At the r2SCAN level, BaNi<sub>5</sub>Ge<sub>3</sub> (#63) shows a formation energy from the elements of -0.40 eV/atom.
At the r2SCAN level, Rb<sub>2</sub>Th<sub>4</sub>SbO<sub>4</sub>(AsO<sub>4</sub>)<sub>5</sub> (#5) shows a formation energy from the elements of -2.41 eV/atom.
Measurements on ZnF2 (P42/mnm) find a formation enthalpy of -764.4 kJ/mol, or -2.641 eV/atom (298 K, fluorine bomb calorimetry). According to r2SCAN, zinc difluoride (ZnF<sub>2</sub>) (#122) has a formation energy from the elements of -2.39 eV/atom.
At the r2SCAN level, Sn(AsO<sub>4</sub>)(OH)·H<sub>2</sub>O (#2) shows a formation energy from the elements of -1.34 eV/atom.
At the r2SCAN level, TmZrGa<sub>4</sub> (#119) shows a formation energy from the elements of -0.58 eV/atom.
At the r²SCAN+rVV10 level, Na2Pd2In (Immm) shows a formation energy from the elements of -0.24 eV/atom.
According to r²SCAN+rVV10, Ag2CdSnSe2S2 (C2) has a formation energy from the elements of -0.41 eV/atom.
According to PBEsol, LaNb3O9 (Pna21) has a formation energy from the elements of -2.92 eV/atom.
According to r2SCAN, Ni<sub>4</sub>Cu<sub>4</sub>Al (#139) has a formation energy from the elements of -0.12 eV/atom.
According to r2SCAN, BaPtBi (#198) has a formation energy from the elements of -0.83 eV/atom.
At the r2SCAN level, MgAgIn (F-43m) shows a formation energy from the elements of -0.12 eV/atom.
At the r2SCAN level, Ni<sub>3</sub>Pt<sub>6</sub>InSn<sub>2</sub>Sb<sub>6</sub> (#189) shows a formation energy from the elements of -0.46 eV/atom.
According to HSE06, AgZn14Hf13O42 (P1) has a formation energy from the elements of -2.53 eV/atom.
According to r2SCAN, Mg<sub>4</sub>Rh<sub>4</sub>Pt<sub>3</sub>Ge<sub>6</sub> (#223) has a formation energy from the elements of -0.67 eV/atom.
At the r2SCAN level, FeHf<sub>2</sub>N<sub>4</sub> (#63) shows a formation energy from the elements of -1.16 eV/atom.
At the r²SCAN+rVV10 level, SnSe<sub>5</sub> (#12) shows a formation energy from the elements of -0.12 eV/atom.
According to r2SCAN, zirconium digermanide (ZrGe<sub>2</sub>) (#70) has a formation energy from the elements of -0.54 eV/atom.
According to r2SCAN, Ti<sub>4</sub>VAl<sub>10</sub>Ge<sub>5</sub> (#87) has a formation energy from the elements of -0.34 eV/atom.
At the r2SCAN level, europium orthoborate (EuBO<sub>3</sub>) (#11) shows a formation energy from the elements of -2.97 eV/atom.
At the r2SCAN level, Fe<sub>15</sub>Cu<sub>5</sub>Al<sub>9</sub> (#65) shows a formation energy from the elements of -0.14 eV/atom.
According to r²SCANh, Cu<sub>18</sub>In<sub>9</sub>Ga<sub>8</sub>IrO<sub>36</sub> (#164) has a formation energy from the elements of -1.35 eV/atom.
At the r2SCAN level, ThNi<sub>2</sub> (#191) shows a formation energy from the elements of -0.37 eV/atom.
According to r2SCAN, Co<sub>2</sub>Zr<sub>9</sub>S<sub>6</sub> (#189) has a formation energy from the elements of -1.23 eV/atom.
At the HSE06+D3 level, CsBe2Al2SbTe4 (P-421m) shows a formation energy from the elements of -0.54 eV/atom.
At the r2SCAN level, Zn<sub>8</sub>Ga<sub>2</sub>O<sub>11</sub> (#164) shows a formation energy from the elements of -1.63 eV/atom.
At the r2SCAN level, Mn<sub>2</sub>Fe<sub>3</sub>Zn (#123) shows a formation energy from the elements of 0.02 eV/atom.
According to r2SCAN, CoOs<sub>2</sub>Au<sub>3</sub>Al<sub>4</sub> (#129) has a formation energy from the elements of -0.40 eV/atom.
According to r2SCAN, Al2SnS4 (I422) has a formation energy from the elements of -0.99 eV/atom.
At the r²SCAN+rVV10 level, BaAc<sub>2</sub>GeSe<sub>2</sub> (#194) shows a formation energy from the elements of -1.77 eV/atom.
According to r2SCAN, GdSiS<sub>3</sub> (#14) has a formation energy from the elements of -1.52 eV/atom.
According to r2SCAN, W7As2 (I4/mmm) has a formation energy from the elements of 0.07 eV/atom.
At the HSE06 level, Bi<sub>2</sub>ZnO<sub>4</sub> (#130) shows a formation energy from the elements of -1.16 eV/atom.